Crystal, Space group, Case, Functional, Result
TiTaN, P4/nmm, spin-orbit: if heavy, "Ziman's formula (on r2SCAN's electron-phonon coupling, with PBEsol's spin-orbit correction)", rise of the phonon-limited resistivity with temperature at 300 K 0.418 % per K
AlGeSe, R-3m, -, r2SCAN+rVV10, free path beyond which half of the heat is carried at 300 K by the Boltzmann equation in r2SCAN 120.9 nm; share of the heat-carrying phonons' scattering that is by four-phonon collisions at 300 K by the Boltzmann equation in r2SCAN 8.2 %
MgZn2Se3, Cc, -, r2SCANh, formation energy -1.1 eV/atom
ordered Mg0.2Cd0.8S, I-4, -, HSE, computed least direct gap 2.59 eV
Hf3GeO8, I-42m, (1 0 5) facet, r2SCAN+rVV10, surface energy 1.9 J/m2
Sr2Ca2Sb2O, I4/mmm, -, HSE, computed least direct gap 1.56 eV; density 4.40 g/cm³; energy above competing phases -59 meV/atom
Ga2Si2O7, C2/c, -, r²SCAN, computed band gap 4.8 eV
Pb2ZrTiO6, P4mm, -, DD-RSH-CAM with spin-orbit coupling, computed excess of the least direct gap over the band gap by DD-RSH-CAM 0.46 eV
YSc2Rh, Pnma, -, r²SCAN, volume 23 Å³/atom
SrGeO3, P-1, "temperature: 300, mass of: Ge, mass: 28.1", "Boltzmann equation in r2SCAN, with Ge's mass set to 28.1", "share of the lattice thermal conductivity that is tunnelling between modes at 300 K by the Boltzmann equation in r2SCAN, with one element's mass changed 16.69 %; share of the heat-carrying phonons' scattering that is by four-phonon collisions at 300 K by the Boltzmann equation in r2SCAN, with one element's mass changed 6.3 %; free path beyond which half of the heat is carried at 300 K by the Boltzmann equation in r2SCAN, with one element's mass changed 32.9 nm; lattice thermal conductivity along a at 300 K by the Boltzmann equation in r2SCAN, with one element's mass changed 1.96 W/(m K); lattice thermal conductivity along b at 300 K by the Boltzmann equation in r2SCAN, with one element's mass changed 2.06 W/(m K); lattice thermal conductivity along c at 300 K by the Boltzmann equation in r2SCAN, with one element's mass changed 2.22 W/(m K)"
Ca3SnTe4, R-3m, -, "r2SCAN+rVV10, without spin-orbit coupling, over all directions", mean electron effective mass 0.46 m_e
Suzuki-phase Na6MgBr8, -, -, r²SCAN, bulk modulus 20 GPa